DFT results

Ag1 In2 Sr1 (Cmcm, #63), neutral In-on-Ag antisite defect (In_Ag), 32-atom simulation cell, with respect to the elemental phases
functional: LDA
remark: doubtful: it includes the strain energy of another functional's geometry
formation energy: -0.20 eV

Ba1 In1 Mg1 Pt2 (I-4m2, #119), Ni on the Pt site (Ni_Pt), 10% Ni-doped
functional: SOGGA
density of states within about 0.4 eV of the Fermi level: 0.498 states/eV per atom

Cl5 Cs2 Tl3(010) surface (C2/m, #12), 6.8 Å thick film
functional: HSEsol
ionization potential: 5.34 eV

Mg1 Se2 Zn1 (Cm, #8)
functional: HSE06
volume: 24.6 Å³/atom

TiIrSi (P31m), W substituting for Ti, 1 in 9
functional: PBEsol
density of states within about 0.4 eV of the Fermi level: 0.630 states/eV per atom

Co4 In5 Ni1(110) surface (P4/mmm, #123), 6.5 Å thick film
functional: HSE06
calculated band gap: 0.00 eV

Ba2SrSn2Sb4 (C2/m)
functional: r2SCAN
shortest distance between two atoms: 2.963 Å

Ge1 Si2 (Fmmm, #69), neutral Ge monovacancy (V_Ge) (next to 2 Ge and 2 Si), in the silicon-rich limit, using a cell of 60 atoms
functional: HSE06
remark: doubtful: it includes the strain energy of another functional's geometry
formation energy: 3.67 eV

B1 Ga4 P4 Sb1, slab model of the (11-20) surface, with a thickness of about 8 Å, orientation given in the ordered crystal's own axes
functional: MS-PBEl
electron affinity: 4.21 eV

Hf4Zr3N7 (C2/m), neutral Zr vacancy (site 1 of 2), 42-atom cell
functional: PBEsol
density of states within about 0.4 eV of the Fermi level: 0.288 states/eV per atom

SrCaSn (F-43m), (110) surface, 8.2 Å film
functional: HSE06
mean distance to the nearest neighbour: 3.283 Å
distance between the film's outermost nuclei: 5.666 Å
shortest distance between two atoms: 3.212 Å

C3 Ge2 Si3 (Pm, #6), Ga on the Ge site (Ga_Ge) (site 2 of 2), 1 out of 8
functional: GFN1-xTB (tight binding)
density of states within about 0.4 eV of the Fermi level: 0.147 states/eV per atom

Bi5 Sb1 Se2 Te7 (P1, #1), P on the Se site (P_Se) (next to 6 Bi), 1 out of 4
functional: HSE06+D3(BJ)
calculated widest gap near the Fermi level: 0.327 eV
calculated gap between filled and empty levels: 0.000 eV

Ga2 N1 Sc6 (Fm-3m, #225), Hg on the Ga site (Hg_Ga), 1 out of 8
functional: HSE12s
density of states within about 0.4 eV of the Fermi level: 0.747 states/eV per atom

Co1 O2 Se2 Sr2 Zn1 (Cm, #8), S on the O site (S_O) (next to 1 Zn), 1 out of 8
functional: PBEsol
substitution energy: 2.42 eV

Hf3 N4 Sc2 (P-3m1, #164), Bi on the Hf site (Bi_Hf) (3-fold site), 1 out of 12
functional: r²SCAN+SOC
density of states within about 0.4 eV of the Fermi level: 0.250 states/eV per atom